[r²SCAN+rVV10] Ta_4/CH₃–Si(111) (one CH₃ on each top-layer Si atom), lowest-energy flat-lying configuration (remark: may include a change of the surface itself): min. d(Ta–Ta), intracluster = 2.40 Å, shortest distance to a surface H atom = 2.20 Å, Bader net charge on the supported cluster (positive = electron-deficient) = 0.35 e, net Hirshfeld spin moment of the cluster = 0.0 μ_B, adhesion energy relative to the free cluster frozen in its supported geometry (positive = bound) = 1.13 eV
[r²SCAN+rVV10] 6-atom Ta cluster on hydroxylated α-Al₂O₃(0001), with 15.3 bridging OH per nm², lowest-energy non-flat-lying structure: min. d(Ta–Ta), intracluster = 2.48 Å, shortest distance to a surface O atom = 2.24 Å, Bader net charge on the supported cluster (positive = electron-deficient) = 0.30 e, net Hirshfeld spin moment of the cluster = 0.0 μ_B, adhesion energy relative to the free cluster frozen in its supported geometry (positive = bound) = 3.31 eV
[DFT-PBEsol] clean Ti-terminated TiN(111) surface with an adsorbed Ta_2 cluster, lowest-energy flat-lying configuration (remark: includes a change of the slab's own moment; the program warned about an electronic state; the slab's magnetism may be an artefact): min. d(Ta–Ta), intracluster = 2.42 Å, shortest distance to a surface Ti atom = 2.47 Å, Bader net charge on the supported cluster (positive = electron-deficient) = -1.11 e, net Hirshfeld spin moment of the cluster = 0.0 μ_B, adhesion energy relative to the free cluster frozen in its supported geometry (positive = bound) = 10.06 eV
[r²SCAN+rVV10] adsorbed tantalum cluster of 2 atoms on clean TiC(100), lowest-energy flat-lying configuration: min. d(Ta–Ta), intracluster = 2.87 Å, shortest distance to a surface C atom = 2.03 Å, Bader net charge on the supported cluster (positive = electron-deficient) = 1.74 e, net Hirshfeld spin moment of the cluster = 0.6 μ_B, adhesion energy relative to the free cluster frozen in its supported geometry (positive = bound) = 9.65 eV
[r²SCAN+rVV10] Ta_2 cluster on a 1T-HfS₂ monolayer, lowest-energy flat-lying configuration: min. d(Ta–Ta), intracluster = 2.64 Å, shortest distance to a surface S atom = 2.35 Å, Bader net charge on the supported cluster (positive = electron-deficient) = 1.79 e, net Hirshfeld spin moment of the cluster = 0.6 μ_B, adhesion energy relative to the free cluster frozen in its supported geometry (positive = bound) = 6.69 eV
[r²SCAN+rVV10] Ta_3 on clean monoclinic HfO₂(1̄11), lowest-energy flat-lying configuration: min. d(Ta–Ta), intracluster = 2.42 Å, shortest distance to a surface O atom = 2.14 Å, Bader net charge on the supported cluster (positive = electron-deficient) = 1.05 e, net Hirshfeld spin moment of the cluster = 0.9 μ_B, adhesion energy relative to the free cluster frozen in its supported geometry (positive = bound) = 7.93 eV
[DFT-PBEsol] Ta_5/W₂N(001), tetragonal β-Mo₂N prototype, unterminated, lowest-energy flat-lying configuration (remark: the surface is metastable, as it has a lower form): min. d(Ta–Ta), intracluster = 2.68 Å, shortest distance to a surface N atom = 2.01 Å, Bader net charge on the supported cluster (positive = electron-deficient) = 1.66 e, net Hirshfeld spin moment of the cluster = 0.0 μ_B, adhesion energy relative to the free cluster frozen in its supported geometry (positive = bound) = 23.33 eV
[r²SCAN+rVV10] a 3-atom Ta cluster on α-cristobalite SiO2(101) with 4.9 F per nm², lowest flat-lying form (remark: the flat form isn't level): min. d(Ta–Ta), intracluster = 2.44 Å, shortest distance to a surface F atom = 2.19 Å, Bader net charge on the supported cluster (positive = electron-deficient) = 1.29 e, net Hirshfeld spin moment of the cluster = 1.0 μ_B, adhesion energy relative to the free cluster frozen in its supported geometry (positive = bound) = 2.67 eV